Co2HfSi2 (I4/mmm, tetragonal), -0.8% equibiaxial strain in (001); DFT (r2SCAN); computed band gap: 0.00 eV
W2S3Se (Cm, monoclinic), -1% equibiaxial strain in (100); DFT (LDA); computed band gap: 0.84 eV
LaSi2TaO8 (I-4m2, tetragonal); HSE03; computed band gap: 4.41 eV
V5B2Si (I4/mcm, tetragonal), +2% equibiaxial strain in (001); DFT (r2SCAN); computed band gap: 0.00 eV
LiMn2Te4 (Fd-3m, cubic), alternating spin-up and spin-down (001) planes; DFT (LDA); computed band gap: 0.00 eV
tetragonal perovskite PbTiO3, +0.8% equibiaxial strain in (001); DFT (PBEsol); computed band gap: 1.64 eV
PbGePBr (Pmn21, orthorhombic), (010) in-plane biaxial strain of +2%, no out-of-plane cell relaxation; HSE06@PBE; computed band gap: 1.10 eV
ScTa3Fe8 (P3m1), no spin; DFT (PBEsol); computed band gap: 0.00 eV